{"formula": "tetragonal AlGaAs₂ (100) [zincblende (110)] covered by tetragonal AlInP₂ (100) [zincblende (110)]", "xc": "r²SCAN+rVV10 with HSE06 band edges", "valence band offset (AlInP₂ relative to AlGaAs₂) [eV]": -0.434, "conduction band offset (AlInP₂ relative to AlGaAs₂) [eV]": 0.00291}
{"formula": "Fd-3m Si(111) on Fm-3m CdF2(111)", "xc": "r²SCAN+rVV10 with HSE06 band edges", "valence band offset (Si relative to CdF₂) [eV]": 4.63, "conduction band offset (Si relative to CdF₂) [eV]": 0.520, "expt.": "the interface of Si with CdF2: conduction band offset 0.6 eV (Si's edge is the higher, film, across a thin CaF2 layer on Si(111), XPS)"}
{"formula": "trigonal Er₂O₂Se (0001) covered by cubic MgTe₂ (110)", "xc": "r²SCAN+rVV10 with HSE06 band edges", "remark": "4f levels left out", "valence band offset (MgTe₂ relative to Er₂O₂Se) [eV]": -0.227, "conduction band offset (MgTe₂ relative to Er₂O₂Se) [eV]": -1.46}
{"formula": "I4/mmm Ba2HfS4(001) on P-1 Mg2V2O7(010)", "xc": "r²SCAN+rVV10 with HSE06 band edges", "valence band offset (Ba₂HfS₄ relative to Mg₂V₂O₇) [eV]": 2.88, "conduction band offset (Ba₂HfS₄ relative to Mg₂V₂O₇) [eV]": 0.284}
{"formula": "hexagonal MoTe₂ (0001) covered by tetragonal LaOF (101)", "xc": "r²SCAN+rVV10 with HSE06 band edges", "valence band offset (LaOF relative to MoTe₂) [eV]": -1.62, "conduction band offset (LaOF relative to MoTe₂) [eV]": 3.57}
{"formula": "tetragonal AgYTe₂ (100) covered by orthorhombic ScAlN₂ (110) [wurtzite (10-10)], coincidence cell 2", "xc": "r²SCAN+rVV10 with HSE06 band edges", "valence band offset (ScAlN₂ relative to AgYTe₂) [eV]": -1.60, "conduction band offset (ScAlN₂ relative to AgYTe₂) [eV]": 1.17}
{"formula": "cubic K₂SiF₆ (111) covered by trigonal GaPO₄ (0001)", "xc": "r²SCAN+rVV10 with HSE06 band edges", "valence band offset (GaPO₄ relative to K₂SiF₆) [eV]": 2.08, "conduction band offset (GaPO₄ relative to K₂SiF₆) [eV]": -1.41}
{"formula": "Pa-3 PtAs2(100) on Fm-3m KF(100)", "xc": "r²SCAN+rVV10 with HSE06 band edges", "valence band offset (PtAs₂ relative to KF) [eV]": 2.49}
{"formula": "cubic ZnSe (110) covered by trirutile Bi₂MgO₆ (110)", "xc": "r²SCAN+rVV10 with HSE06 band edges", "valence band offset (Bi₂MgO₆ relative to ZnSe) [eV]": -1.24, "conduction band offset (Bi₂MgO₆ relative to ZnSe) [eV]": -2.51}
{"formula": "cubic BaS (100) covered by wolframite InNbO₄ (010)", "xc": "r²SCAN+rVV10 with HSE06 band edges", "valence band offset (InNbO₄ relative to BaS) [eV]": -2.30, "conduction band offset (InNbO₄ relative to BaS) [eV]": -0.494}
{"formula": "cubic Si (100) covered by tetragonal GeO₂ (100)", "xc": "r²SCAN+rVV10 with HSE06 band edges", "valence band offset (GeO₂ relative to Si) [eV]": -3.23, "conduction band offset (GeO₂ relative to Si) [eV]": -0.600}
{"formula": "Pnma Mg2SiO4(101) on Pnma CaH2(001)", "xc": "r²SCAN+rVV10 with HSE06 band edges", "valence band offset (Mg₂SiO₄ relative to CaH₂) [eV]": -1.57, "conduction band offset (Mg₂SiO₄ relative to CaH₂) [eV]": 1.08}
{"formula": "trigonal La₂O₃ (01-11) covered by monoclinic HfSe₃ (101)", "xc": "r²SCAN+rVV10 with HSE06 band edges", "valence band offset (HfSe₃ relative to La₂O₃) [eV]": 2.05, "conduction band offset (HfSe₃ relative to La₂O₃) [eV]": -2.40}
{"formula": "pyrochlore La₂Zr₂O₇ (110) covered by pyrochlore Ca₂Ta₂O₇ (110)", "xc": "r²SCAN+rVV10 with HSE06 band edges", "valence band offset (Ca₂Ta₂O₇ relative to La₂Zr₂O₇) [eV]": 1.51, "conduction band offset (Ca₂Ta₂O₇ relative to La₂Zr₂O₇) [eV]": -0.328}
{"formula": "trigonal SrZn₂As₂ (10-11) covered by orthorhombic BaTiO₃ (100)", "xc": "r²SCAN+rVV10 with HSE06 band edges", "valence band offset (BaTiO₃ relative to SrZn₂As₂) [eV]": -3.55, "conduction band offset (BaTiO₃ relative to SrZn₂As₂) [eV]": -1.12}
{"formula": "rhombohedral KErTe₂ (0001) covered by trigonal La₂O₃ (0001)", "xc": "r²SCAN+rVV10 with HSE06 band edges", "remark": "4f levels left out", "valence band offset (La₂O₃ relative to KErTe₂) [eV]": -4.69, "conduction band offset (La₂O₃ relative to KErTe₂) [eV]": -1.07}